DFT results

With WC, we obtain for ordered Hf0.5Zr0.5Si (space group #123) a density of states within about 0.2 eV of the Fermi level of 0.249 states/eV per atom and a mean Fermi velocity of 3.811 10⁵ m/s.